We ran HSE06 on r2SCAN geometries on β-Ga<sub>2</sub>O<sub>3</sub>:Tl (C2/m) with [Tl] = 3.2×10²¹ cm⁻³ (8.33% of the Ga sites) (neutral dopant in a periodic supercell, site coordinated by 6 O, undoped r2SCAN lattice parameters, C<sub>s</sub> site symmetry, without SOC) (remark: not checked against measurements) and found that its electron–dopant scattering potential (rms matrix element × cell volume) for states 0.87 Å⁻¹ apart and 1.74 eV from the band edge is 120 eV Å³.
When an ordered monolayer of the sulfonic acid C18H38O3S (R-SO3H → RSO3* + H*, R = octadecyl, H* on a surface anion) on unmodified Cu<sub>2</sub>O (111) surface is calculated with r2SCAN+rVV10 on rev-vdW-DF2 geometries (remark: this kind of calculation missed its lab check; a non-stoichiometric surface may be more stable; at one density or more, not every molecule is bonded to the surface; at one density or more, protons moved, so the layer isn't quite the equation's product; at one density or more, includes a rearrangement of the surface), the optimal packing density in terms of energy per molecule, comparing 3.23 and 4.84 is 3.23 molecules/nm².
We ran PBE0-D3(BJ)//ωB97X-D3(BJ) on the gas-phase dissociation CH2FCH=CH2 → CH2FCHCH + H (parent molecule: 3-fluoropropene) (remark: not checked against measurements) and found that its ΔE<sub>diss</sub>(0 K) is 4.61 eV.
When the gas-phase dissociative ionization e⁻ + GaCl3(NHMe2) → GaCl2(NHMe2)⁺ + Cl + 2 e⁻ is calculated with ωB97M-V//ωB97X-D3(BJ) (remark: not checked against measurements), the thermodynamic energy threshold E<sub>thr</sub> at 0 K is 10.92 eV.
We ran harmonic transition-state theory on rev-vdW-DF2 on the dissociation of SiCl<sub>3</sub>N(C(CH<sub>3</sub>)(NCH<sub>3</sub>))(CH<sub>3</sub>)* into SiCl<sub>2</sub>N(C(CH<sub>3</sub>)(NCH<sub>3</sub>))(CH<sub>3</sub>)* and Cl* on Ni-terminated δ-Ni<sub>2</sub>Si(100) (cell axes b < a < c) (remark: this method missed its lab check on barriers; a lower, chelated state may have been missed; DFT didn't follow the whole path) and found that its log10 of the rate constant of the forward reaction in s⁻¹ at 200 °C is 8.4, its log10 of the rate constant of the forward reaction in s⁻¹ at 300 °C is 8.9 and its log10 of the rate constant of the forward reaction in s⁻¹ at 400 °C is 9.3.
We ran HSE06 on r2SCAN+rVV10 geometries on In/Ta co-substituted Pca2₁ Hf<sub>0.5</sub>Zr<sub>0.5</sub>O<sub>2</sub> (In on 6.25% of cation sites, Ta on 6.25% of cation sites) (stress-free boundary conditions, one quasirandom Hf<sub>14</sub>Zr<sub>14</sub>In<sub>2</sub>Ta<sub>2</sub>O<sub>64</sub> simulation cell, whole-cell polarization switching that swaps polar and spacer layers) (remark: not checked against measurements; may be too low, as this method's own top may lie elsewhere; another path to the same state is lower) and found that its ferroelectric switching energy barrier is 37.0 meV per formula unit.
When an isolated pair of neutral Br and Hf atoms (lowest electronic state found, head-on collision, by centre-of-mass energy) is calculated with scalar-relativistic r2SCAN (remark: not checked against measurements), the apsis of the collision at 300 eV is 0.912 Å, the apsis of the collision at 1000 eV is 0.675 Å and the apsis of the collision at 3000 eV is 0.4987 Å.
We ran LAK on r2SCAN geometries on a Ga atom (bonded to 4 O; 3.81 Å from the defect) at an O vacancy (charge 0; the missing O was bonded to 1 In, 1 Ga and 1 Zn; nearest metals Zn at 1.4 Å, Ga at 1.7 Å, In at 1.9 Å, Zn at 2.8 Å and Zn at 3.4 Å) in underdense amorphous InGaZnO<sub>4</sub> of density 5.53 g/cm³ (remark: such values missed their lab check; a learned potential made the glass) and found that its quadrupole interaction constant C_Q of the ⁷¹Ga nucleus is 19.4 MHz.